Computed values

AgCu3O2 [R-3m], Ag self-interstitial (Ag_i) by r2SCAN with HSE06 band edges → unpaired electrons (charge +1) 0.00, unpaired electrons (charge 0) 1
AgSTeY(0001) surface [R-3m], terminated by S over Y, from the bulk band edges by r2SCAN+rVV10 → electron affinity 3.9 eV